Calculated properties

We ran r²SCAN on ScAl₂P₃ (scandium aluminum phosphide) (P-6m2, hexagonal) and found that its near-Fermi-level density of states (DOS, window half-width ≈ 0.4 eV) is 0.161 states/eV per atom.

When the (100) surface of TiVO3 (P21/m) (9.1 Å film) is calculated with r²SCAN, the mean NN distance is 1.926 Å, the vertical distance between the film's topmost and bottommost nuclei is 9.855 Å and the shortest nearest-neighbor distance is 1.768 Å.